Simulation summary

With r²SCAN, we obtain for ZnInAsTe (#160) a shear modulus G of 26 GPa and a Young's modulus (Y) of 68 GPa. Calculations on Fd3̄m Ge(111) with a C2/m MgMoO₄(010) overlayer with r²SCAN+rVV10 with HSE06 band edges yield a valence-band edge of the film above that of the substrate of -4.26 eV and a conduction-band edge of the film above that of the substrate of 0.187 eV. Calculations on Pa3̄ SrN₂O₆(100) on I4/mmm Sr₂TiO₄(001) with r²SCAN+rVV10 yield an ideal work of separation of 0.278 J m⁻², a shortest nearest-neighbour distance across the interface of 2.84 Å and an interface dipole of 0.394 eV. With HSE06 + spin-orbit coupling, we obtain for AlSb₀.₇₅As₀.₂₅/In₀.₀₆₂₅Al₀.₅₆₂₅Ga₀.₃₇₅Sb on a (001) Al₀.₈₁₂₅Ga₀.₁₈₇₅Sb substrate a conduction-band edge of the second layer above that of the first layer of 0.176 eV, a valence-band edge of the first layer above that of the second layer of -0.261 eV, a calculated band gap E_g of the first layer of 1.32 eV and a calculated band gap E_g of the second layer of 1.23 eV. Calculations on C2/c Bi₂Ti₄O₁₁(100) on I4̄ ZnAl₂Se₄(001) with r²SCAN+rVV10 yield an ideal work of separation of 0.676 J m⁻², a shortest nearest-neighbour distance across the interface of 1.72 Å and an interface dipole of -1.84 eV. With r²SCAN+rVV10, we obtain for P6₃/mmc Li₃P(0001) on Fm3̄m HfO₂(111) an ideal work of separation of 0.585 J m⁻², a shortest nearest-neighbour distance across the interface of 2.03 Å and an interface dipole of -0.324 eV. With r²SCAN, we obtain for the (023) surface of Hf4GaC2 (Cmcm) a work function φ of 3.65 eV. Calculations on perovskite gadolinium orthogallate with PBE0 yield a calculated minimum direct band gap of 6.45 eV, a calculated band gap including spin-orbit coupling of 6.44 eV, a mass density of 8.14 g cm⁻³ and a ΔE vs. competing phases of 39 meV per atom. With HSE06 + spin-orbit coupling, we obtain for Cd₀.₆₈₇₅Zn₀.₃₁₂₅Te/Hg₀.₁₂₅Zn₀.₃₁₂₅Cd₀.₅Mg₀.₀₆₂₅Te on a (001) Zn₀.₃₇₅Cd₀.₆₂₅Te substrate a conduction-band edge of the second layer above that of the first layer of -0.110 eV, a valence-band edge of the first layer above that of the second layer of -0.0236 eV, a calculated band gap E_g of the first layer of 1.40 eV and a calculated band gap E_g of the second layer of 1.27 eV. With r²SCAN+rVV10, we obtain for WSeTe/PtSe₂ bilayer an E_b of 16.4 meV/Å^2, a separation between the two sheets of 3.68 Å and an interface dipole of -0.220 eV. With r²SCAN+rVV10, we obtain for the interface between RuAl(110) and YAlO₃(100) a separation between the metal and substrate slabs of 1.70 Å. With HSE06 + spin-orbit coupling, we obtain for Sn₀.₀₆₂₅Ge₀.₉₃₇₅/Ge₀.₅₃₁₂₅Si₀.₄₆₈₇₅ on a (001) Ge substrate a conduction-band edge of the second layer above that of the first layer of -0.265 eV, a valence-band edge of the first layer above that of the second layer of 0.400 eV, a calculated band gap E_g of the first layer of 0.546 eV and a calculated band gap E_g of the second layer of 0.681 eV. Calculations on Pa-3 PdAs2(100) on P4/nmm LaOF(100) with r²SCAN+rVV10 (remark: this method failed a lab check: work of separation) yield an ideal work of separation of 0.781 J m⁻². Calculations on P3̄m1 Mg₃Sb₂(011̄1) on I4̄2d CuInSe₂(110), coincidence cell 2 with r²SCAN+rVV10 yield an ideal work of separation of 0.513 J m⁻², a shortest nearest-neighbour distance across the interface of 2.57 Å and an interface dipole of -0.116 eV. With r²SCAN+rVV10, we obtain for Fm-3m Al(111) on R-3c AlF3(01-12), fit 4 (remark: this method failed a lab check: work of separation) an ideal work of separation of 0.416 J m⁻². Calculations on Cmcm CaAg(111) on Fm3̄m CaO(100) with r²SCAN+rVV10 yield a shortest nearest-neighbour distance across the interface of 2.36 Å and an interface dipole of 1.79 eV.